Compound & Symmetry & System & Theory & ΔE vs. the undeformed cell [meV/atom] & Average of the two in-plane principal stresses (tension taken as positive) [GPa] \\
\hline
GeHf2O6 & C222 & +1.5% biaxial strain in the (100) plane & PET-OMat-S (machine-learned potential) & 2.345 & 1.164 \\